{"formula": "Cd4NiO5", "sg": "R-3m, rhombohedral", "xc": "PBE+U", "magnetization M [μB per atom]": 0.20}